Within r2SCAN, a neutral Ni vacancy (VNi) in Y₂RuNi (space group Fm-3m, no. 225) (32-atom cell) is found to have a mean outward relaxation of the nearest neighbours around the defect of -0.011 Å and a maximum change in position of a host atom of 0.028 Å.
Within r2SCAN, a neutral Se vacancy (VSe) (next to 1 Ag and 3 Cd) in AgCd₂GaSe₄ (space group Cm, no. 8) (32-atom cell) is found to have a mean outward relaxation of the nearest neighbours around the defect of -0.652 Å and a maximum change in position of a host atom of 1.229 Å.
A neutral Zr vacancy (VZr) (site 2 of 3) in Zr₃Nb₂CN₄ (space group Cm, no. 8) (30-atom cell) was studied in r2SCAN, where its mean outward relaxation of the nearest neighbours around the defect equals 0.079 Å and its maximum change in position of a host atom equals 0.216 Å.
A neutral Rh vacancy (VRh) in RhPtCu₂ (space group P4/mmm, no. 123) (32-atom cell) was studied in r2SCAN, where its mean outward relaxation of the nearest neighbours around the defect equals -0.049 Å and its maximum change in position of a host atom equals 0.070 Å.
Within r2SCAN, a neutral Al vacancy (site 2 of 4) in ScAl2N3 (space group P3m1) (48-atom cell) is found to have a mean outward relaxation of the nearest neighbours around the defect of 0.247 Å and a maximum change in position of a host atom of 0.261 Å.
Within r2SCAN, a neutral Cu vacancy (VCu) in ZrNbCu₂Si₄ (space group P4mm, no. 99) (32-atom cell) is found to have a mean outward relaxation of the nearest neighbours around the defect of -0.054 Å and a maximum change in position of a host atom of 0.137 Å.
Within HSE06, a neutral Zn-on-Mg antisite (ZnMg) (next to 1 S and 3 Te) in Mg₂Zn₅STe₆ (space group R3m, no. 160) (42-atom cell) is found to have a mean outward relaxation of the nearest neighbours around the defect of -0.089 Å and a maximum change in position of a host atom of 0.110 Å.
Within r2SCAN, a neutral Ge vacancy (VGe) (site 4 of 4) in SnSi₂Ge₃ (space group P-4m2, no. 115) (24-atom cell) is found to have a mean outward relaxation of the nearest neighbours around the defect of -0.338 Å and a maximum change in position of a host atom of 0.357 Å.
A neutral Na vacancy in KNa2NiO2 (space group I4/mmm) (30-atom cell) was studied in r2SCAN, where its mean outward relaxation of the nearest neighbours around the defect equals 0.146 Å and its maximum change in position of a host atom equals 0.528 Å.
Within r2SCAN, a neutral Ga-on-Al antisite (next to 1 As and 3 P) in GaAl3P3As (space group Amm2) (32-atom cell) is found to have a mean outward relaxation of the nearest neighbours around the defect of 0.002 Å and a maximum change in position of a host atom of 0.007 Å.
Within r2SCAN, a neutral Ir-on-Ni antisite (IrNi) (site 1 of 3) in IrNi₅ (space group C2/m, no. 12) (36-atom cell) is found to have a mean outward relaxation of the nearest neighbours around the defect of 0.027 Å and a maximum change in position of a host atom of 0.049 Å.
A neutral Zr vacancy in ZrNb2N3 (space group R32) (48-atom cell) was studied in r2SCAN, where its mean outward relaxation of the nearest neighbours around the defect equals 0.045 Å and its maximum change in position of a host atom equals 0.079 Å.
A neutral Rh-on-Hf antisite in HfRh2Co (space group P4/mmm) (32-atom cell) was studied in r2SCAN, where its mean outward relaxation of the nearest neighbours around the defect equals -0.057 Å and its maximum change in position of a host atom equals 0.108 Å.
Within r²SCAN+D3(BJ), a neutral S-on-W antisite (next to 4 S and 2 Se) in W2S3Se (space group Pc) (48-atom cell) is found to have a mean outward relaxation of the nearest neighbours around the defect of 0.058 Å and a maximum change in position of a host atom of 0.124 Å.
Within r2SCAN, a neutral Mo vacancy in TaW2Mo (space group Imm2) (36-atom cell) is found to have a mean outward relaxation of the nearest neighbours around the defect of -0.037 Å and a maximum change in position of a host atom of 0.072 Å.
A neutral Ga-on-Ti antisite in Ti2RhPtGa2 (space group P-6m2) (36-atom cell) was studied in r2SCAN, where its mean outward relaxation of the nearest neighbours around the defect equals 0.005 Å and its maximum change in position of a host atom equals 0.107 Å.